DFT results

Formula & Functional & Remark & Site-to-site standard deviation of the +1/-1 thermodynamic transition level [eV] \\
\hline
fluorine incorporated in place of oxygen in an amorphous InGaZnO$_{4}$ network quenched at 270 kelvin per picosecond & HSE & a learned potential made the glass; not checked against measurements; some of its traps are shallow in r2SCAN, and may ionise in a larger cell & 0.26 \\